First-principles data

CaSnGe6Se8 [Immm]
functional: r2SCAN meta-GGA
density: 5.42 g/cm^3
decomposition energy (negative if stable): 113 meV per atom
cohesive energy: 3.47 eV per atom
DOS at the Fermi level: 0.01 per eV per atom

TiGe<sub>5</sub> [Pmma]
functional: r2SCAN meta-GGA
density: 5.99 g/cm^3
decomposition energy (negative if stable): 282 meV per atom
cohesive energy: 3.95 eV per atom
DOS at the Fermi level: 0.39 per eV per atom